First-principles data

The (10-10) surface of Zr2CN (P63/mmc) was studied in r²SCAN, where its vacuum work function equals 3.62 eV.

Ba2NdN2 (barium neodymium nitride) (Immm, no. 71) was studied in r2SCAN+rVV10 (remark: 4f moments left out; the magnetic order is undecided), where its net magnetization equals 0.16 μB/atom.

TiV5C3 (titanium vanadium carbide) (C2/m, no. 12) was studied in r2SCAN+rVV10, where its mean atomic volume equals 11.3 A^3/atom.

Within r²SCAN, a (010) slab of Sc2ZrB5 (scandium zirconium boride) (Cmcm, no. 63) is found to have a vacuum work function of 3.48 eV.

Ge9Se16F4 (I-4) was studied in r2SCAN+rVV10, where its mean atomic volume equals 26.9 A^3/atom.

Within HSE, CuHg2GaS4 (copper mercury gallium sulfide) (I-42m, no. 121) is found to have a computed band-gap energy of 1.03 eV.

Ba3O(TeO3)2 (C2/c, no. 15) was studied in r²SCAN, where its average surface energy of the equilibrium crystal shape equals 0.25 J m⁻², its Wulff area fraction of the main facet family equals 52 %, its flatness of the minimum-surface-energy crystal shape equals 2.03, its elongation of the Wulff polyhedron equals 1.26, its sphericity of the Wulff shape equals 0.76 and its formation energy of a 5-nanometer particle equals -2.135 eV/atom.

Within r²SCAN, Ga7GeTcSi7O28 (P1, no. 1) is found to have a crystallographic density Dx of 4.38 g/cm³, an E_hull (compound itself excluded from the hull) of 74 meV atom⁻¹ and a cohesive energy (E_coh) of 5.64 eV/atom.

Within r2SCAN+rVV10, Ge8Te7Se (R3m, no. 160) is found to have a net magnetization of 0.00 μB/atom.

intermetallic CuAu2Zn(110) (Fm-3m, no. 225) was studied in RPBE, where its adsorption energy of atomic oxygen at the GGA-RPBE level equals 1.33 eV, its *OOH adsorption energy ΔE from RPBE equals 3.84 eV and its E_ads(O) − E_ads(OOH) (RPBE) equals -2.51 eV.

intermetallic ScNb2Al3(010) (Cmmm, no. 65) was studied in r²SCAN, where its specific surface energy equals 1.48 J m⁻².

Sc4CO3 (I4/mmm, no. 139) was studied in r²SCAN, where its surface energy γ of the lowest-energy face in its most stable termination equals 1.25 J m⁻².

Ta10As3Se2 (Cmme, no. 67) was studied in r²SCAN, where its mean atomic volume equals 18.6 A^3/atom.

Within r²SCAN, intermetallic PaNi5 (F-43m, no. 216) is found to have a maximum local magnetic moment of 0.29 Bohr magnetons, a saturation magnetization of 0.13 T and a modulus of the electron spin polarization P(EF) of 71 %.

Within r²SCAN, a neutral missing Fe atom in CeFeGe2 (cerium iron germanide) (P-1, no. 2) (Fe-rich) is found to have a formation energy of 0.11 eV.

A (310) slab of Ta4N5 (tantalum nitride) (I4/m, no. 87) (slab: large) was studied in r²SCAN, where its DFT-r2SCAN adsorption energy of atomic hydrogen equals -0.09 eV.

Within GGA-PBEsol, CaNi4B (calcium nickel boride) (P6/mmm, no. 191) is found to have a net magnetization of 0.00 μB/atom.

Cs2GeSe3 (C2/m, no. 12) was studied in an optimally tuned hybrid (PBE-based), where its SR exact-exchange weight from optimal tuning equals 37.2 % and its ⟨r²⟩ − ⟨r⟩² of the Wannier function used for tuning equals 2.73 Å².

Within r²SCAN, intermetallic Ba2Sc8Co3Ir5 (I4/mmm, no. 139) is found to have a crystallographic density Dx of 7.86 g/cm³, an E_hull (compound itself excluded from the hull) of 57 meV atom⁻¹, a cohesive energy (E_coh) of 5.49 eV/atom and a D(EF) of 0.36 per eV per atom.

Within r²SCAN, Ba2CO4 (Pnma, no. 62) is found to have a shear modulus μ of 43 GPa and an elastic modulus (E) of 112 GPa.

MnGeF8 (C2/m, no. 12) was studied in r2SCAN+rVV10, where its energy of the lowest non-ferromagnetic order relative to the ferromagnetic state equals -1 meV per magnetic atom.

Within r²SCAN, PdPt3As5P3 (R3) is found to have a crystallographic density Dx of 9.33 g/cm³, an E_hull (compound itself excluded from the hull) of 33 meV atom⁻¹ and a cohesive energy (E_coh) of 4.38 eV/atom.

The (010) surface of Cs3Tb2Te2BrCl4 (Pmmn) (against: Si) was studied in r2SCAN+rVV10 (remark: 4f levels left out), where its E_vac − E_VBM (semilocal DFT) equals 4.82 eV and its electron affinity Eea calculated with a semilocal XC functional equals 2.63 eV.

YAuS2 (R-3m) was studied in r²SCAN, where its crystallographic density Dx equals 5.44 g/cm³, its E_hull (compound itself excluded from the hull) equals 48 meV atom⁻¹ and its cohesive energy (E_coh) equals 4.86 eV/atom.